r2SCAN+rVV10 gives a surface Ir atom (bonded to 9 Ir, and to O of the adsorbate; 0.1 Å above the adsorbate-free surface's top heavy atom; one of 3 alike) beside intact adsorbed Ti(OiPr)4 on bare Ir(111) (coverage 0.63 per nm²) an Ir-Ir bond length (min) of 2.69 Å, a max. Ir-Ir bond distance of 2.81 Å and a bond length between surface Ir and adsorbate O of 2.18 Å.